Calculated properties

| Crystal | Space group | System | Theory | Result |
|---|---|---|---|---|
| Zr$_{5}$Ir$_{6}$Zn | Immm | - | r²SCAN | unscreened Drude plasma frequency ħω_p 4.27 eV; lowest principal unscreened plasma frequency 3.17 eV; lowest plasmon excitation energy 14.04 eV; α$_{s}$ (opaque sample) 42 %; fraction of daylight transmitted by a 10-nm-thick film 21 %; hyperbolic bandwidth 0.00 eV |
| Ag$_{8}$Se | I4/mmm | - | r²SCAN | n(Ag 4d) per atom summed over filled states 9.9; E$_{F}$-referenced center of mass of the occupied Ag 4d partial DOS -4.63 eV; n(Se 4p) per atom summed over filled states 4.8; E$_{F}$-referenced center of mass of the occupied Se 4p partial DOS -3.60 eV |
| SnI$_{3}$Cl | P2$_{1}$ | 119Sn Mössbauer resonance | r²SCAN+rVV10 | δ(Sn) relative to CaSnO$_{3}$ or SnO$_{2}$ 1.42 mm/s; nuclear quadrupole splitting of Sn -0.25 mm/s; principal EFG component V$_{zz}$ at the Sn site 2.78 ×10²¹ V/m²; EFG asymmetry parameter η at the Sn site 0.72 |
| Sr4MgAu | P21/m | - | r²SCAN | net magnetic moment μ 0.0 Bohr magnetons per atom |